{"formula": "Nb", "sg": "Im-3m", "case": "free-standing 0.23 nm thick (110) film, 1 atomic layer, 300 K, current along [1-1-1]", "xc": "RPBE on rescaled r²SCAN geometries", "remark": "not checked against measurements", "ballistic Landauer conductance per unit width at μ − EF = -0.2 eV [G₀/nm]": 6.80, "ballistic Landauer conductance per unit width at μ − EF = -0.1 eV [G₀/nm]": 7.10, "ballistic Landauer conductance per unit width at μ − EF = +0.1 eV [G₀/nm]": 7.78, "ballistic Landauer conductance per unit width at μ − EF = +0.2 eV [G₀/nm]": 8.01}
{"formula": "aqueous conversion of [In(NH3)2(OH)(H2O)3]²⁺ (octahedral, singlet) to [In(NH3)2(OH)(H2O)4]²⁺ (pentagonal bipyramidal, singlet)", "case": "stoichiometry completed with H₂O(l)", "xc": "ωB97M-V/SMD//B3LYP-D4 with 12 explicit outer waters and a learned potential's vibrations", "remark": "not checked against measurements; unsure by about 10 kJ/mol", "standard Gibbs energy change (ΔG°, 25 °C) [kJ/mol]": 27.0}